Computed values

rhombohedral Cd3MgS2Se2 (space group R3m), under biaxial strain of +3% in the (0001) plane
functional: rMGGAC
calculated smallest direct gap: 1.466 eV

orthorhombic NiCaF5 (space group Immm)
functional: CAM-B3LYP
largest spin moment on one atom: 0.827 μB

MnIrZn4 (space group C2/m), +1.5% uniaxial strain along [100]
functional: PBEsol+DMFT
calculated band gap: 0.00 eV

Zr2NbSe3Te3 (space group P3m1)
functional: v2-sregTM
calculated band gap: 0.00 eV

tetragonal MgLi2SiTe4 (space group I-4), constrained to the Li2MgGeTe4 lattice
functional: PET-OMat-S (machine-learned potential)
shear modulus (Hill average): 11.50 GPa
Young's modulus (Hill average): 29.55 GPa
elastic constant C11: 33.24 GPa
elastic constant C12: 15.27 GPa
elastic constant C13: 18.81 GPa
elastic constant C33: 33.55 GPa

Hf2TaSi2Ge (space group Cmmm)
functional: DFT (PBEsol)
volume: 16.8 Å³ per atom

tetragonal InAu2Pu2 (space group P4/mbm)
functional: DFT (PBEsol)
remark: not the ground state; without LO-TO splitting
highest zone-center phonon frequency: 136 cm⁻¹

MgIrRuNiC (space group Pmmm)
functional: MACE-MPA-0 (machine-learned potential)
volume: 12.5 Å³ per atom

triclinic C11H15CuCl2N2O2 (space group P1), external pressure of 4 GPa
functional: HSE06+D3(BJ)
remark: doubtful
mean electron effective mass: 3.64 electron masses

Li2TiF6 (space group P42/mnm), +2.4% biaxial strain in the (100) plane
functional: G0W0+BSE
binding energy of the lowest direct exciton: 3.198 eV
energy of the lowest bright exciton: 6.359 eV
refractive index at 589 nm with excitons: 1.544

tetragonal CuKSe (space group P4/nmm)
functional: r2SCAN meta-GGA
formation energy: -0.73 eV per atom

monoclinic Ni4CaSrF12 (space group C2/m), under biaxial strain of +1% in the (001) plane
functional: DFT (PBEsol)
net magnetic moment: 0.44 μB per atom